the fourth intermediate in the aqueous oxidation of the Ge-Si bond of GeH(OH)2-SiH3 (a cluster model of SiGe) by H2O2 (3 further explicit waters, etchant at 1 mol/L, multistep oxidation; at this point: with the bond broken and nothing in its place) was studied in ωB97M-V/SMD//B3LYP-D4, where its intrinsic atomic orbital (IAO) charge on the Ge center equals 0.49 e and its leaving Si atom charge (IAO) equals 1.03 e.
Within ωB97M-V/SMD//B3LYP-D4, the third intermediate in the aqueous cleavage of the Ge-Si bond of Ge(SiH3)F2-SiH3 (a cluster model of SiGe) by F⁻ (3 further explicit waters, etchant at 1 mol/L, associative path; at this point: with the bond broken and a new group on the center) is found to have an intrinsic atomic orbital (IAO) charge on the Ge center of 1.43 e, a leaving Si atom charge (IAO) of -0.24 e and a WBI of the newly formed Ge–O bond of 0.42.
the second intermediate in the aqueous cleavage of the Ge-Si bond of Ge(OSiH3)(SiH3)2-SiH3 (a cluster model of SiGe under its native oxide) by F⁻ (3 further explicit waters, etchant at 1 mol/L, associative path; at this point: with the bond broken and a new group on the center) was studied in ωB97M-V/SMD//B3LYP-D4, where its intrinsic atomic orbital (IAO) charge on the Ge center equals 0.86 e, its leaving Si atom charge (IAO) equals -0.30 e and its WBI of the newly formed Ge–F bond equals 0.49.
Within ωB97M-V/SMD//B3LYP-D4, the fourth intermediate in the aqueous cleavage of the Ge-Sn bond of GeF3-SnH3 (a cluster model of GeSn) by HF (3 further explicit waters, etchant at 1 mol/L, associative path; at this point: with the bond broken and a new group on the center) is found to have an intrinsic atomic orbital (IAO) charge on the Ge center of 1.94 e, a leaving Sn atom charge (IAO) of 0.03 e and a WBI of the newly formed Ge–O bond of 0.70.
Within ωB97M-V/SMD//B3LYP-D4, the second transition state in the aqueous cleavage of the Ge-Ge bond of Ge(GeH3)F2-GeH3 (a cluster model of germanium) by water (3 further explicit waters, in pure water, direct path with no adduct; at this point: H transfer) is found to have an intrinsic atomic orbital (IAO) charge on the Ge center of 1.44 e and a leaving Ge atom charge (IAO) of -0.19 e.
the fourth transition state in the aqueous cleavage of the Ge-Si bond of GeHF2-SiH3 (a cluster model of SiGe) by F⁻ (3 further explicit waters, etchant at 1 mol/L, associative path; at this point: 2 H transfers) was studied in ωB97M-V/SMD//B3LYP-D4, where its intrinsic atomic orbital (IAO) charge on the Ge center equals 1.62 e and its leaving Si atom charge (IAO) equals -0.22 e.
Within ωB97M-V/SMD//B3LYP-D4, the second intermediate in the aqueous oxidation of the Ge-Si bond of Ge(GeH3)(SiH3)(OH)-SiH3 (a cluster model of SiGe) by H2O2 (3 further explicit waters, etchant at 1 mol/L, multistep oxidation; at this point: with the bond broken and nothing in its place) is found to have an intrinsic atomic orbital (IAO) charge on the Ge center of -0.02 e and a leaving Si atom charge (IAO) of 1.01 e.
Within ωB97M-V/SMD//B3LYP-D4, the intermediate in the aqueous cleavage of the Ge-Ge bond of GeH2(GeH3)-GeH3 (a cluster model of germanium) by water (helped by ethylenediamine) (3 further explicit waters, etchant at 1 mol/L, direct path with no adduct; at this point: with the bond broken and a new group on the center) is found to have an intrinsic atomic orbital (IAO) charge on the Ge center of 0.67 e, a leaving Ge atom charge (IAO) of -0.39 e and a WBI of the newly formed Ge–O bond of 0.71.
the fourth transition state in the aqueous oxidation of the Ge-Ge bond of GeF3-GeH3 (a cluster model of germanium) by H2O2 (3 further explicit waters, etchant at 1 mol/L, multistep oxidation; at this point: Ge-O forms, O-O breaks and H transfer) was studied in ωB97M-V/SMD//B3LYP-D4, where its intrinsic atomic orbital (IAO) charge on the Ge center equals 1.07 e, its leaving Ge atom charge (IAO) equals 0.84 e and its WBI(Ge–O, forming) equals 0.33.
Within ωB97M-V/SMD//B3LYP-D4, the second transition state in the aqueous cleavage of the Ge-Ge bond of Ge(GeH3)3-GeH3 (a cluster model of germanium) by OH⁻ (3 further explicit waters, etchant at 1 mol/L, direct path with no adduct; at this point: H transfer) is found to have an intrinsic atomic orbital (IAO) charge on the Ge center of 0.45 e and a leaving Ge atom charge (IAO) of -0.04 e.
Within ωB97M-V/SMD//B3LYP-D4, the second transition state in the aqueous oxidation of the Ge-Si bond of Ge(SiH3)F2-SiH3 (a cluster model of SiGe) by H2O2 (3 further explicit waters, etchant at 1 mol/L, multistep oxidation; at this point: Ge-O forms, O-O breaks and H transfer) is found to have an intrinsic atomic orbital (IAO) charge on the Ge center of 0.59 e, a leaving Si atom charge (IAO) of 1.03 e and a WBI(Ge–O, forming) of 0.17.
the second transition state in the aqueous cleavage of the Ge-Ge bond of Ge(GeH3)(OH)2-GeH3 (a cluster model of germanium) by F⁻ (3 further explicit waters, etchant at 1 mol/L, direct path with no adduct; at this point: H transfer) was studied in ωB97M-V/SMD//B3LYP-D4, where its intrinsic atomic orbital (IAO) charge on the Ge center equals 1.36 e and its leaving Ge atom charge (IAO) equals -0.09 e.
Within ωB97M-V/SMD//B3LYP-D4, the third intermediate in the aqueous cleavage of the Ge-Sn bond of GeF3-SnH3 (a cluster model of GeSn) by OH⁻ (3 further explicit waters, etchant at 1 mol/L, associative path; at this point: with the bond broken and a new group on the center) is found to have an intrinsic atomic orbital (IAO) charge on the Ge center of 1.86 e and a leaving Sn atom charge (IAO) of -0.13 e.
Within ωB97M-V/SMD//B3LYP-D4, the third transition state in the aqueous cleavage of the Ge-Ge bond of Ge(OGeH3)3-GeH3 (a cluster model of germanium under its native oxide) by OH⁻ (3 further explicit waters, etchant at 1 mol/L, associative path; at this point: H transfer) is found to have an intrinsic atomic orbital (IAO) charge on the Ge center of 1.69 e and a leaving Ge atom charge (IAO) of -0.09 e.
the second transition state in the aqueous cleavage of the Ge-Si bond of GeH-Si at a corner of a ten-atom cage cut from silicon and capped with H, as on a (111) face, with Si elsewhere (a cluster model of SiGe) by water (3 further explicit waters, in pure water, direct path with no adduct; at this point: H transfer) was studied in ωB97M-V/SMD//B3LYP-D4, where its intrinsic atomic orbital (IAO) charge on the Ge center equals 0.45 e and its leaving Si atom charge (IAO) equals -0.17 e.
the intermediate in the aqueous cleavage of the Ge-H bond of GeH(GeH3)2-H (a cluster model of germanium) by OH⁻ (1 further explicit water, etchant at 1 mol/L, direct path with no adduct; at this point: with the bond broken and a new group on the center) was studied in ωB97M-V/SMD//B3LYP-D4, where its intrinsic atomic orbital (IAO) charge on the Ge center equals 0.57 e, its leaving H atom charge (IAO) equals -0.63 e and its WBI of the newly formed Ge–O bond equals 0.77.
the second intermediate in the aqueous cleavage of the Ge-Ge bond of Ge(GeH3)(OH)2-GeH3 (a cluster model of germanium) by F⁻ with NH4⁺ (3 further explicit waters, etchant at 1 mol/L, its parts already together, associative path; at this point: with the bond broken and a new group on the center) was studied in ωB97M-V/SMD//B3LYP-D4, where its intrinsic atomic orbital (IAO) charge on the Ge center equals 1.38 e, its leaving Ge atom charge (IAO) equals -0.38 e and its WBI of the newly formed Ge–F bond equals 0.59.
Within ωB97M-V/SMD//B3LYP-D4, the intermediate in the aqueous cleavage of the Ge-H bond of Ge(SiH3)3-H (a cluster model of SiGe) by F⁻ (3 further explicit waters, etchant at 1 mol/L, direct path with no adduct; at this point: with the bond broken and a new group on the center) is found to have an intrinsic atomic orbital (IAO) charge on the Ge center of 0.36 e and a leaving H atom charge (IAO) of -0.63 e.
the second intermediate in the aqueous cleavage of the Ge-Ge bond of Ge(GeH3)2F-GeH3 (a cluster model of germanium) by F⁻ (3 further explicit waters, etchant at 1 mol/L, associative path; at this point: with the bond broken and a new group on the center) was studied in ωB97M-V/SMD//B3LYP-D4, where its intrinsic atomic orbital (IAO) charge on the Ge center equals 0.97 e, its leaving Ge atom charge (IAO) equals -0.38 e and its WBI of the newly formed Ge–O bond equals 0.17.
Within ωB97M-V/SMD//B3LYP-D4, the intermediate in the aqueous cleavage of the Ge-Ge bond of Ge(GeH3)(OH)2-GeH3 (a cluster model of germanium) by HCl (3 further explicit waters, etchant at 1 mol/L, its parts already together, direct path with no adduct; at this point: with the bond broken and a new group on the center) is found to have an intrinsic atomic orbital (IAO) charge on the Ge center of 1.17 e, a leaving Ge atom charge (IAO) of -0.37 e and a WBI of the newly formed Ge–Cl bond of 0.80.
the intermediate in the aqueous oxidation of the Ge-Ge bond of Ge(GeH3)3-GeH3 (a cluster model of germanium) by HO2⁻ (3 further explicit waters, etchant at 1 mol/L, multistep oxidation; at this point: with the bond broken and nothing in its place) was studied in ωB97M-V/SMD//B3LYP-D4, where its intrinsic atomic orbital (IAO) charge on the Ge center equals -0.42 e and its leaving Ge atom charge (IAO) equals 0.80 e.
Within ωB97M-V/SMD//B3LYP-D4, the intermediate in the aqueous cleavage of the Ge-Si bond of GeH-Si at a corner of a ten-atom cage cut from silicon and capped with H, as on a (111) face, with Si elsewhere (a cluster model of SiGe) by water (3 further explicit waters, in pure water, direct path with no adduct; at this point: with the bond broken and a new group on the center) is found to have an intrinsic atomic orbital (IAO) charge on the Ge center of 0.45 e, a leaving Si atom charge (IAO) of -0.22 e and a WBI of the newly formed Ge–O bond of 0.61.
Within ωB97M-V/SMD//B3LYP-D4, the intermediate in the aqueous cleavage of the Ge-H bond of Ge(GeH3)3-H (a cluster model of germanium) by OH⁻ (3 further explicit waters, etchant at 1 mol/L, direct path with no adduct; at this point: with the bond broken and a new group on the center) is found to have an intrinsic atomic orbital (IAO) charge on the Ge center of 0.44 e, a leaving H atom charge (IAO) of -0.55 e and a WBI of the newly formed Ge–O bond of 0.74.
the fourth transition state in the aqueous cleavage of the Ge-Sn bond of GeF3-SnH3 (a cluster model of GeSn) by F⁻ (3 further explicit waters, etchant at 1 mol/L, associative path; at this point: Ge-O forms) was studied in ωB97M-V/SMD//B3LYP-D4, where its intrinsic atomic orbital (IAO) charge on the Ge center equals 1.94 e, its leaving Sn atom charge (IAO) equals -0.18 e and its WBI(Ge–O, forming) equals 0.03.
the third transition state for cleavage of the Ge–Si bond in the SiGe cluster model GeH(SiH3)(OH)-SiH3 by OH⁻ in aqueous solution (3 further explicit waters, etchant at 1 mol/L, associative path; at this point: H transfer) was studied in ωB97M-V/SMD//B3LYP-D4, where its intrinsic atomic orbital (IAO) charge on the Ge center equals 0.98 e and its leaving Si atom charge (IAO) equals 0.00 e.
Within ωB97M-V/SMD//B3LYP-D4, the 2nd intermediate in Ge-Si cleavage with HF2⁻(aq) as the etching species and the Ge(OH)3-SiH3 cluster standing in for SiGe (3 further explicit waters, etchant at 1 mol/L, associative path; at this point: with the bond broken and a new group on the center) is found to have an intrinsic atomic orbital (IAO) charge on the Ge center of 1.82 e, a leaving Si atom charge (IAO) of -0.22 e and a WBI of the newly formed Ge–F bond of 0.61.
Within ωB97M-V/SMD//B3LYP-D4, the intermediate in the aqueous cleavage of the Ge-H bond of GeH(GeH3)2-H (a cluster model of germanium) by NH3 (3 further explicit waters, etchant at 1 mol/L, direct path with no adduct; at this point: with the bond broken and a new group on the center) is found to have an intrinsic atomic orbital (IAO) charge on the Ge center of 0.46 e, a leaving H atom charge (IAO) of -0.56 e and a WBI of the newly formed Ge–N bond of 0.69.
Within ωB97M-V/SMD//B3LYP-D4, the second intermediate in the aqueous oxidation of the Ge-Si bond of Ge(SiH3)3-SiH3 (a cluster model of SiGe) by HO2⁻ (3 further explicit waters, etchant at 1 mol/L, multistep oxidation; at this point: with the bond broken and nothing in its place) is found to have an intrinsic atomic orbital (IAO) charge on the Ge center of -0.60 e and a leaving Si atom charge (IAO) of 1.01 e.
the third transition state in the aqueous cleavage of the Ge-Ge bond of Ge(GeH3)(OH)2-GeH3 (a cluster model of germanium) by water (helped by ethylenediamine) (3 further explicit waters, etchant at 1 mol/L, associative path; at this point: H transfer) was studied in ωB97M-V/SMD//B3LYP-D4, where its intrinsic atomic orbital (IAO) charge on the Ge center equals 1.32 e and its leaving Ge atom charge (IAO) equals -0.09 e.
Within ωB97M-V/SMD//B3LYP-D4, the intermediate species in Ge–Si bond rupture through attack of HF2⁻ on GeH2(OH)-SiH3 (a molecular model of SiGe) in aqueous medium (3 further explicit waters, etchant at 1 mol/L, direct path with no adduct; at this point: with the bond broken and a new group on the center) is found to have an intrinsic atomic orbital (IAO) charge on the Ge center of 1.24 e, a leaving Si atom charge (IAO) of -0.28 e and a WBI of the newly formed Ge–F bond of 0.57.
the second intermediate in the aqueous cleavage of the Ge-H bond of Ge(GeH3)2(OH)-H (a cluster model of germanium) by OH⁻ (3 further explicit waters, etchant at 1 mol/L, associative path; at this point: with the bond broken and a new group on the center) was studied in ωB97M-V/SMD//B3LYP-D4, where its intrinsic atomic orbital (IAO) charge on the Ge center equals 0.89 e and its leaving H atom charge (IAO) equals -0.62 e.
Within ωB97M-V/SMD//B3LYP-D4, the second intermediate in the aqueous cleavage of the Ge-Si bond of Ge(OSiH3)2(SiH3)-SiH3 (a cluster model of SiGe under its native oxide) by OH⁻ (3 further explicit waters, etchant at 1 mol/L, associative path; at this point: with the bond broken and a new group on the center) is found to have an intrinsic atomic orbital (IAO) charge on the Ge center of 1.30 e and a leaving Si atom charge (IAO) of -0.27 e.